DFT results

When B-doped 4H-SiC (P6₃mc, 3.0×10²¹ cm⁻³, 6.25% of Si sites substituted) (dopants: neutral and periodic, site: hexagonal, neighbors: 4 C, lattice: undoped r2SCAN, site symmetry: 3m, SOC: off) is calculated with HSE06 on r2SCAN geometries (remark: this method missed its lab check; another form is close in energy, and other methods may prefer it), the computed Δ(E_C − E_V) of the pristine host with the same density p of jellium-compensated holes is -0.040 eV, the hole optical effective mass (undoped host, same hole concentration, jellium background) is 1.03 m_0 and the unscreened plasmon energy of the undoped host at matched hole density in a homogeneous neutralizing background is 2.02 eV.
When ZnO (hexagonal, P63mc) with 2.78% Br occupancy on the O site (1.2×10²¹ cm⁻³) (neutral dopants in a periodic supercell, undoped r2SCAN lattice parameters, without SOC) is calculated with LAK on r2SCAN geometries (remark: the same calculation in HSE06 missed its lab check), the computed energy gap change of the dopant-free host with an equal number of excess electrons in a homogeneous neutralizing background is -0.009 eV, the upward shift of the absorption onset energy (pristine host, same electron density, uniform neutralising background) is 1.313 eV, the conductivity effective mass of the undoped host with an equal electron concentration in jellium is 0.469 m_0 and the bare plasma frequency ω_p of the dopant-free host with equally many electrons in jellium is 1.86 eV.
We ran LAK on r2SCAN geometries on F-doped SnO₂ (P42/mnm, 1.04% of O sites substituted, 5.7×10²⁰ cm⁻³) (neutral dopants in a periodic supercell, undoped r2SCAN lattice parameters, without SOC) (remark: the same calculation in HSE06 missed its lab check) and found that its computed energy gap change of the dopant-free host with an equal number of excess electrons in a homogeneous neutralizing background is -0.001 eV, its upward shift of the absorption onset energy (pristine host, same electron density, uniform neutralising background) is 0.991 eV, its conductivity effective mass of the undoped host with an equal electron concentration in jellium is 0.350 m_0 and its bare plasma frequency ω_p of the dopant-free host with equally many electrons in jellium is 1.50 eV.
We ran r²SCAN on ZnO (P63mc) with Al on 6.25% of the Zn sites (2.6×10²¹ cm⁻³) (periodic array of neutral dopants, at the undoped r2SCAN lattice, no spin-orbit coupling) (remark: the same calculation in HSE06 missed its lab check) and found that its computed energy gap change of the dopant-free host with an equal number of excess electrons in a homogeneous neutralizing background is -0.057 eV, its upward shift of the absorption onset energy (pristine host, same electron density, uniform neutralising background) is 1.958 eV, its conductivity effective mass of the undoped host with an equal electron concentration in jellium is 0.583 m_0 and its bare plasma frequency ω_p of the dopant-free host with equally many electrons in jellium is 2.50 eV.